With r2SCAN, we obtain for In$_4$AlGa$_5$As$_8$Bi$_2$ (space group C2, #5) (+0.75% shear strain between [010] and [100]) a strain energy per atom of 0.191 meV per atom and a shearing stress (τ) of 0.308 GPa. Calculations on RuO4 (space group C2/c) (-3% biaxial strain in the (100) plane) with rev-vdW-DF2 yield a strain energy per atom of 3.637 meV per atom and an average in-plane stress (tensile positive) of -1.011 GPa. Calculations on Cu$_2$ZnO$_4$ (space group I4$_1$/a, #88) (+1.2% biaxial strain in the (001) plane) with r2SCAN yield a strain energy per atom of 2.268 meV per atom and an average in-plane stress (tensile positive) of 3.100 GPa. Calculations on HfTiGe$_2$O$_8$ (space group Imm2, #44) (+1.5% biaxial strain in the (001) plane) with r2SCAN yield a strain energy per atom of 5.120 meV per atom and an average in-plane stress (tensile positive) of 5.337 GPa. Calculations on Pt$_5$Ag (space group P4/mmm, #123) (+0.8% biaxial strain in the (100) plane) with EAM (force field) yield a strain energy per atom of 1.626 meV per atom and an average in-plane stress (tensile positive) of 2.102 GPa. Calculations on Pb7SnSe8 (space group Fm-3m) (+1% biaxial strain in the (001) plane) with PBEsol yield a strain energy per atom of 2.445 meV per atom and an average in-plane stress (tensile positive) of 1.398 GPa. With MACE-MPA-0 (machine-learned potential), we obtain for AlB2-type hafnium diboride (space group P6/mmm, #191) (+3% uniaxial strain along [1-100], other dimensions held) a strain energy per atom of 14.83 meV per atom and a stress along the uniaxial loading direction (positive for tension) of 15.63 GPa. Calculations on Pb$_4$SnSe$_3$Te$_2$ (space group I4mm, #107) (-1% biaxial strain in the (001) plane) with PBEsol yield a strain energy per atom of 2.724 meV per atom and an average in-plane stress (tensile positive) of -1.445 GPa.